Calculated properties

tantalum carbide in No. 225, unsupported nanowire of diameter 1.27 nm with its axis along [110], made, 36 atoms per repeat, as Ta18C18, 300 K, current along the wire, by projection on atomic spheres by DFT (r2SCAN) (remark: magnetic here, unlike the bulk, perhaps spuriously; functionals differ widely on its moments; its moments gain little, and may vanish with more k-points) → share of the ballistic conductance (on the undercoordinated atoms) 60.0 %
interstitial O in amorphous In-Zn-O with an In/Zn atomic ratio of 1/2, at a site where it rests at charge 0 as a peroxide ion, with O bonded to Zn at 1.97 Å, Zn at 2.08 Å, and O bonded to In at 2.13 Å, In at 2.23 Å, Zn at 2.42 Å, Fermi level at the conduction band minimum, against ½O2 by HSE06 (relaxed in HSE06) (remark: a learned potential made the glass; not checked against measurements, and a related check on crystals missed; one site in one model; includes a lasting rearrangement of the glass) → formation energy (charge -2) -0.09 eV
reaction N2H4* → 2 NH2* on Ru(10-15) precovered with 2.2 tmm per nm², 1.35 nm² cell, tmm: trimethylenemethane by harmonic transition-state theory on rev-vdW-DF2 (remark: this method missed its lab check on clean surfaces' barriers; the layer has a lower arrangement that the search missed; counts from the reactant's rearranged layer; the search may have missed a lower arrangement of the layer; any barrier to entering the layer is left out) → log10 of the reaction probability per collision from the gas (300 °C, if the layer doesn't block it) 0.0
GaN in the P63mc structure containing 6.1×10²⁰ hafnium impurities per cubic centimeter on 1.39% of the gallium lattice positions, periodic array of neutral dopants, at the undoped r2SCAN lattice, no spin-orbit coupling by TASK on r2SCAN geometries (remark: not checked against measurements) → dopant scattering potential for electrons (rms matrix element times cell volume, between states 0.40 Å⁻¹ apart and 0.65 eV from the band edge) 50 eV Å³